| Formula | Symmetry | System | Theory | Remark | Result | measured |
|---|---|---|---|---|---|---|
| magnesium metastannate | Imma | - | r2SCAN meta-GGA | - | maximum phonon frequency at Γ (simulation cell) 747.7 1/cm | - |
| ClO3ScSr2 | P4/nmm | uniaxial [110] strain of +3% | HSE06+BSE | - | 589 nm refractive index with excitonic contributions included 2.020 | - |
| NbSi4Zr3 | Pm | - | DFT (PBEsol) | - | wavenumber of the lowest-lying optical phonon at the Brillouin zone centre (negative if imaginary) 150.0 1/cm; λe-ph 0.342; electronic MFP λe (T = 300 K) 6.919 nm | - |
| Zn2SiO4-III | Pnma | -1% biaxial strain in the (010) plane | DFT (PBEsol) | - | calculated VBM–CBM gap 2.74 eV | unstrained Zn2SiO4 (willemite, R-3): band gap = 5.4 eV |
| CdS2Se4Zn5 | P1 | - | DFT-LDA | - | mh* (harmonic average over directions) 0.234 mₑ | - |
| Cd3Zn3S2Te4 | P3m1 | +3.38% shear strain between [1-100] and [0001] | r2SCAN meta-GGA | - | wavenumber of the lowest-lying optical phonon at the Brillouin zone centre (negative if imaginary) 19.74 1/cm | - |
| B2 PdAl | Pm-3m | +2.4% biaxial strain in the (001) plane | HSE06 hybrid DFT | doubtful: the k-mesh, or the interpolation on it, may be too coarse | cell volume per atom 14.5 A^3/atom | - |
| Naples yellow | Imma | - | r2SCAN+rVV10 | - | mh* (harmonic average over directions) 1.625 mₑ | - |
| Fr2WOCl5 | I4mm | - | r2SCAN+SOC | - | electronic DOS in a window of about ±0.2 eV centered on the Fermi energy 0.526 states/eV per atom | - |
| AlCu2O4Sc | P-3m1 | - | PET-OMat-S (machine-learned potential) | without LO-TO splitting | highest phonon wavenumber at q = 0 (without LO–TO splitting) 735 1/cm | - |
| Ga3LiSc2 | P3m1 | - | HISS | - | cell volume per atom 17.8 A^3/atom | - |
| Ga2N4ScY | C2/m | using the YScIn2N4 cell parameters | N12-SX | - | calculated lowest direct band-gap energy E_dir 2.529 eV | - |
| B3N2P | I-4m2 | - | r2SCANh | - | calculated lowest direct band-gap energy E_dir 2.615 eV | - |
| ZrIr2Zn | P4/mmm | -1.5% biaxial strain in the (110) plane | r2SCAN+SOC | - | electronic DOS in a window of about ±0.2 eV centered on the Fermi energy 0.208 states/eV per atom; average Fermi velocity 5.376 10⁵ m/s; strain energy 9.159 meV/atom; mean in-plane stress σ∥ (positive = tensile) -6.327 GPa | - |
| Cd4S2SeTe | R3m | uniaxially strained by +1.5% along [1-100], zero transverse strain | HSE06 hybrid DFT | - | calculated VBM–CBM gap 0.74 eV | - |
| CGaV2 | P6_3/mmc | (0001)-plane biaxial strain: +3% | DFT (PBEsol) | - | wavenumber of the lowest-lying optical phonon at the Brillouin zone centre (negative if imaginary) 99.96 1/cm | - |